crystal	system	method	remark	mean energy of the 2nd-lowest spin-majority Mo d-like level in the CB above the VB edge [eV]	E − E$_{V}$ at the bottom of the second-lowest majority-spin Mo d conduction-band level [eV]	E$_{top}$(second-lowest Mo d level, majority spin, in CB) − E$_{VBM}$ [eV]	filling of the second majority-spin Mo d level counted up from the lowest, in the conduction band [%]	second-lowest majority-spin Mo d conduction-band level weight on Mo [%]
Mo_Mg-doped MgZnO$_{2}$ (Pmc2_1, 3.12% of Mg sites, 6.6×10^20 cm^-3)	ordered alloy, periodic array of neutral dopants, at the undoped r2SCAN lattice, site symmetry 1, no spin-orbit coupling	TASK on r2SCAN geometries	not checked against measurements; another form is close in energy, and other methods may prefer it; dopant states pin the Fermi level, so the carrier count is an estimate	5.19	5.04	5.31	0.0	47